- missing Si atom near the SiO<sub>2</sub>/4H-SiC(1-100) interface, on the 4H-SiC side, 3.8 Å from interface 2, site with 4 C nearest neighbors: HSE06 hybrid DFT (remark: one site in one model; a metastable level; the defect moves or rebonds away from this site; this method missed its lab check) (0/-1) charge transition level above the VBM of 4H-SiC 2.45 eV, 0/-1 ionization level below the CBM of 4H-SiC 0.69 eV, (0/-1) charge transition level above the VBM of amorphous SiO<sub>2</sub> 4.94 eV, separation between the amorphous SiO<sub>2</sub> conduction-band edge and the 0/-1 trap level, E<sub>C</sub> − E<sub>t</sub> 2.53 eV